Computed values

LiAgO₂ [No. 8] by r2SCAN+rVV10 → energy of formation -0.85 eV/atom
orthorhombic ZnSb [No. 61] by DFT (r2SCAN) → net moment 0.00 μB/atom
LaNiO₂ [No. 123], double counting: following, kelvin: 600 by PBEsol+DMFT at 600 K, paramagnetic → paramagnet's gap by DMFT 0.0 eV, paramagnet's largest lasting local moment along one axis by DMFT 0.8 μB, largest instantaneous local moment along one axis by DMFT 1.08 μB
half-Heusler LiCaAs [No. 216] by hybrid DFT (HSE06) → volume 24.5 Å³/atom
Sr₃Ga₂P₄ [No. 58] by hybrid DFT (HSE06) → computed least direct gap 1.19 eV, density 3.87 g/cm³; vs lab value: Sr3Ga2P4 (monoclinic, C2/c): density = 3.931 g/cm³ (single crystal, 200 K, X-ray density)
NaSnSb [No. 186] by DFT (r2SCAN) → density 4.57 g/cm³, energy above competing phases -16 meV/atom, cohesive energy 2.61 eV/atom
Er₂Yb₂Mg₃ [No. 139] by DFT-PBE → volume 28.7 Å³/atom
Ce₂Co₂In [No. 127], spin-restricted by DFT (r2SCAN) → density 8.79 g/cm³, cohesive energy 4.15 eV/atom, states at Fermi level 1.14 per eV per atom
LuSF [P4/nmm] by DFT (r2SCAN) → density 8.17 g/cm³, energy above competing phases 23 meV/atom, cohesive energy 5.94 eV/atom; vs lab value: LuSF (hexagonal β, P63/mmc): density = 6.73 g/cm³ (X-ray density)
Rb₃La₂Ta₃O₁₂ [No. 166] by DFT (r2SCAN) → energy of formation -3.01 eV/atom
Ni₃Fe₂GeO₈ [No. 166], transition: Curie by r2SCAN fit to orders → mean-field Curie temperature by the fit to orders 694 K
W2O5Cl2 [C2/c] by r2SCAN+rVV10 → shear modulus 25 GPa, Young's modulus 64 GPa
Cs₃Ca₂MgBi₃ [No. 59] by r2SCAN+rVV10 → net moment 0.00 μB/atom
CsCu₃Se₂ [No. 164] by DFT (r2SCAN) → electronic permittivity 5.05, lowest optical vibration at Γ 57 cm⁻¹, highest vibration at Γ, with the longitudinal shift 339 cm⁻¹
elpasolite Cs₂NaBiF₆ by hybrid DFT (HSE06) → energy of formation -2.71 eV/atom
PdAu₃Sn₆ [No. 156] by DFT (r2SCAN) → net moment 0.00 μB/atom
CuZnGaS3 [C2221] by DFT (r2SCAN) → energy of formation -0.80 eV/atom
ordered In₀.₇₅Al₀.₂₅Sb [No. 121] by DFT (r2SCAN) → net moment 0.00 μB/atom
Sc4Rh7Ge6 [Im-3m] by DFT-PBE → density 8.12 g/cm³, energy above competing phases -64 meV/atom, cohesive energy 5.57 eV/atom, states at Fermi level 0.49 per eV per atom; vs lab value: density = 8.269 g/cm³ (U4Re7Si6 type, 293 K)
Li₂FeF₄ [No. 5] by r2SCAN+U → volume 10.8 Å³/atom
SbCH₂Cl₃ [No. 11] by r2SCAN+D4 → density 2.82 g/cm³, energy above competing phases 214 meV/atom
YCuOSe [No. 166] by an optimally tuned hybrid (PBE-based) → tuned share of exact exchange at short range 31.1 %, spread of the Wannier function that it's tuned on 2.45 Å²
LiMgMnH6 [I-4m2] by DFT (r2SCAN) → net moment 0.00 μB/atom
Li₂MnCl₄ [No. 227], double counting: following, kelvin: 600 by PBEsol+DMFT at 600 K → magnetic ions' share of the states at the poorer edge of the gap by DMFT, taken as 0 if there is no gap or a wide band sets it 49 %, mean lasting moment of the Mn atoms by DMFT 4.9 μB
Ba₂LuO₃F [No. 129] by HSEsol → volume 17.8 Å³/atom
RbNaMn₂N₄ [No. 146] by DFT (r2SCAN) → largest atomic moment 1.13 μB, magnetisation 0.00 T, size of the spin polarisation at Fermi level 0.0 %, lead of parallel spins over the best other order -32 meV per magnetic atom
SrCa₂ThS₄ [No. 194] by hybrid DFT (HSE06) → computed band gap 0.26 eV
NOI [C2/m] by r2SCAN+D4 → lattice energy 46.5 kJ/mol
Li₇N₂Cl [No. 12] by DFT (r2SCAN) → density 1.64 g/cm³, energy above competing phases 51 meV/atom, cohesive energy 2.92 eV/atom
TaCo₃B₂ [No. 166] by DFT (r2SCAN) → net moment 0.00 μB/atom
KCoMn2O6 [P63/mcm] by DFT (r2SCAN) → density 3.80 g/cm³, energy above competing phases -62 meV/atom, cohesive energy 4.84 eV/atom
VWCl₆ [No. 148] by r2SCAN+U → density 4.10 g/cm³, energy above competing phases 93 meV/atom